Computed values

BaPd2Ge2 in Cmcm | DFT (r2SCAN) | mean Bader atomic volume of barium: 28.3 Å³ | mean Bader atomic volume of palladium: 21.3 Å³ | mean Bader atomic volume of germanium: 22.8 Å³
Zr$_2$Fe$_5$SiB$_2$ in Pm | DFT (r2SCAN) | ρλ along the worst axis: 83.6 ×10⁻¹⁶ Ω m² | spin polarization of the current: 49 %
V12MoRu3 in P4/mmm | DFT (r2SCAN) | spectral width of the indefinite-permittivity range: 0.00 eV | ⟨ε$_2$^inter⟩ (800–2500 nm): 51
Zr$_3$RhGa$_3$Ge$_2$ in P$\bar{6}$2m | DFT (r2SCAN) | R(450 nm): 50 % | R(550 nm): 48 % | R(633 nm): 53 % | R(650 nm): 53 %
RhPt3B2 in Pm | DFT (r2SCAN) | unscreened Drude plasma energy: 5.29 eV | unscreened plasma energy (minimum over polarisation directions): 4.21 eV | lowest plasmon frequency: 16.72 eV | absorptance averaged over the solar spectrum in the opaque limit: 44 % | daylight transmission at 10 nm thickness: 27 % | spectral width of the indefinite-permittivity range: 0.00 eV
Ag₂S₂SeTe in Cc, No. 9 | r²SCAN with spin–orbit coupling | valence-band spin splitting Δ$_v$: 27 meV | linear-in-k valence-band spin-splitting parameter: 0.08 eV Å | conduction-band spin splitting: 49 meV | spin-splitting parameter α of the conduction band: 0.29 eV Å
BaSr$_6$Mg$_2$ in P4/mmm | DFT (r2SCAN) | shortest Mg–Mg distance: 2.94 angstrom | first-neighbor distance r(Sr–Mg): 3.62 angstrom | shortest Sr–Sr distance: 4.11 angstrom | first-neighbor distance r(Ba–Mg): 4.36 angstrom
Hf4MnRu3 in P4/mmm | DFT (r2SCAN) | volume per atom: 16.5 A^3/atom
ScRhGa$_2$ in Cmcm | DFT (r2SCAN) | DOS at the Fermi level: 0.57 per eV per atom
C$_{32}$H$_{26}$N$_2$O$_{12}$ in P$\bar{1}$ | r²SCAN+rVV10 | ⟨q$_{Bader}$⟩(C): 0.38 e | ⟨q$_{Bader}$⟩(H): 0.18 e | ⟨q$_{Bader}$⟩(O): -1.20 e | ⟨q$_{Bader}$⟩(N): -1.26 e
Suzuki phase Na$_6$CdCl$_8$ | DFT (r2SCAN) | electric field gradient V$_{zz}$ at Na: 0.138 ×10²¹ V/m² | (V$_{xx}$ − V$_{yy}$)/V$_{zz}$ at the Na site: 0.47 | absolute value of eQV_zz/h at the sodium nucleus: 0.347 MHz | highest NQR transition frequency for Na: 0.180 MHz | electric field gradient V$_{zz}$ at Cd: 0.00 ×10²¹ V/m²
Sc$_3$AlC$_3$ in Pmma | DFT (r2SCAN) | modulus of rigidity: 65.7 GPa | E-modulus: 162 GPa | ν: 0.24 | ρ: 3.20 g/cm3 | modulus of hydrostatic compression: 101 GPa | Ranganathan–Ostoja-Starzewski anisotropy index: 0.13
CaLa2MnO6 in R-3 | r²SCAN+U | absolute value of eQV_zz/h at the lanthanum nucleus: 69.2 MHz | highest NQR transition frequency for La: 14.8 MHz | electric field gradient V$_{zz}$ at Mn: 0.192 ×10²¹ V/m² | (V$_{xx}$ − V$_{yy}$)/V$_{zz}$ at the Mn site: 0.06 | absolute value of eQV_zz/h at the manganese nucleus: 1.53 MHz | highest NQR transition frequency for Mn: 0.458 MHz
GdAgP$_4$O$_{12}$ in P2$_1$/c | DFT (r2SCAN) | formation energy from the elements: -2.44 eV per atom
C$_{10}$H$_{22}$Cl$_2$N$_2$O$_4$ in P$\bar{1}$ | r²SCAN+rVV10 | n(N 2p) per atom summed over filled states: 3.9 | centroid of the occupied N 2p PDOS (E$_{VBM}$ = 0): -6.63 eV | n(Cl 3p) per atom summed over filled states: 5.2 | centroid of the occupied Cl 3p PDOS (E$_{VBM}$ = 0): -2.26 eV
Cs$_2$OsF$_6$ in P$\bar{3}$m1 | r²SCAN shifted to the HSE06 gap | refractive index at 589 nm (E ⊥ c): 1.60 | index of refraction for c-polarized light (589 nm): 1.58
Sc4SiTe2Se in P2/m | DFT (r2SCAN) | R(450 nm): 31 % | R(550 nm): 35 % | R(633 nm): 39 % | R(650 nm): 39 %
YMg$_{11}$Ni in C2/m | DFT (r2SCAN) | interband ε$_2$ at 3 eV: 7.9 | interband ε$_2$ at 5 eV: 1.8
AgHgCdCl$_5$ in C2/c | r²SCAN+rVV10 | distance to the convex hull: 79 meV/atom | cohesive energy E$_c$: 2.42 eV per atom | ρ: 4.53 g/cm3 | SOC-corrected formation energy: -0.937 eV per atom
FeIr$_5$Al$_4$ in P4/mmm | DFT (r2SCAN) | first-neighbor distance r(Ir–Al): 2.56 angstrom | first-neighbor distance r(Fe–Ir): 2.62 angstrom
Ca$_7$SnGe$_2$N$_2$ in Cmmm | DFT (r2SCAN) | D(E$_F$) with spin-orbit interaction: 0.19 per eV per atom
Li3AlAs2 in Ibam | r²SCAN shifted to the HSE06 gap | RI at 589 nm (along a): 3.12 | n (E ∥ b, λ = 589 nm): 3.12 | index of refraction for c-polarized light (589 nm): 3.33
BaPt$_4$B$_4$ in I4/m | DFT (r2SCAN) | DOS at the Fermi level: 0.19 per eV per atom
Sr$_2$RhAu$_3$Ga$_4$ in P$\bar{4}$m2 | DFT (r2SCAN) | interband ε$_2$ at 0.5 eV: 62 | interband ε$_2$ at 0.75 eV: 52 | interband ε$_2$ at 1 eV: 48 | interband ε$_2$ at 1.25 eV: 31 | interband ε$_2$ at 1.5 eV: 24 | interband ε$_2$ at 2 eV: 15